{"formula": "clean Ge(100)-p(2×2) with buckled dimers", "case": "surface Ge atom (bonded to 3 Ge, and to Pt of the adsorbate; 0.4 Å below the adsorbate-free surface's top heavy atom) beside reacted Pt(MeCp)Me3 (split into C8H13Pt (on Ge) and CH3 (on Ge)), coverage 0.78 per nm²", "xc": "r2SCAN+rVV10", "remark": "other products may be lower", "Ge-Ge bond length (min) [angstrom]": 2.46, "Ge-Ge bond length (max) [angstrom]": 2.52, "interatomic distance of the Ge-Pt bond (substrate to adsorbate) [angstrom]": 2.39}